Simulation summary

Compound; Symmetry; System; Method; Result
Pd2Au3AgIn3; P-62m; -; DFT-PBEsol; cell volume per atom 18 A^3/atom
tetragonal La2CoAuC; P4/mmm, #123; -; DFT-r2SCAN; bulk modulus B 101 GPa
CdGd3O; R-3m; -; DFT-r2SCAN; heat of formation -1.4 eV per atom
hexagonal dilithium disulfide (LiS); P6_3/mmc, #194; -; RPA@r²SCAN; heat of formation -1.2 eV per atom
tetragonal LaZnAl2Ge; I4mm, #107; -; PET-OMAD-S (machine-learned potential); bulk modulus B 72 GPa
trigonal AcRuCoO6; P312, #149; -3% (10-10) biaxial strain; DFT-r2SCAN; total magnetic moment per atom 0.2 μB/atom
monoclinic MgSn5Te6; C2/m, #12; -; DFT-HSE06; calculated energy gap 0.4 eV
orthorhombic Zr2Mo2CN3; Imm2, #44; -0.5% uniaxial deformation along [010]; SOGGA; near-Fermi-level density of states (DOS, window half-width ≈ 0.2 eV) 0.458 states/eV per atom